Calculated properties

When the complex formed by a C-on-O substitution and an O vacancy in monoclinic zirconium dioxide (charge -1, spin 1/2, on the O site with 4 Zr at a mean 2.21 Å and the O site with 3 Zr at a mean 2.09 Å, about C1 symmetry, nucleus: Zr with 5 O at 2.11 to 2.20 Å and 1 C at 2.12 Å, 4.15 Å from the atom with the most spin) is calculated with hybrid DFT (HSE06) (remark: not checked against measurements; the sign means little, as η is near 1), the ⁹¹Zr quadrupole coupling constant C_Q is 59.8 MHz and the η_Q is 0.98.
We ran r2SCAN on HSE06 geometries on the complex formed by an interstitial H atom and an O interstitial in HZO (space group Pc) (polar orthorhombic phase, Hf and Zr in alternate (001) planes, charge 0, spin 1/2, about C1 symmetry, nucleus: Zr with 7 O at 2.10 to 2.24 Å, 3.6 Å from the atom with the most spin) (remark: this charge is never the stable one) and found that its ⁹¹Zr quadrupole coupling constant C_Q is -15.6 MHz and its net spin within the atom's Voronoi cell is 0.003 electrons.